ωB97M-V//ωB97X-D3(BJ) predicts that the F⁻ + TiF(NH3) dissociation channel of isolated TiF2(NH3)⁻ (remark: not checked against measurements; spin-contaminated; a ground state's spin is unsure) has a dissociation energy at 0 K of 3.65 eV. DD-PBE0 on HSE06 geometries predicts that As_{Si}–Ge_{Si} in alpha-quartz silicon(IV) oxide [P3221] (charge 0, spin 1/2, about C1 symmetry, nucleus: Ge with 4 O at 1.71 to 1.75 Å, part of the defect, 3.0 Å from the atom with the most spin) (remark: this charge is never the stable one) has a quadrupole coupling eQVzz/h of ⁷³Ge of -11.9 MHz and a net spin on the atom (in its Voronoi cell) of -0.004 electrons.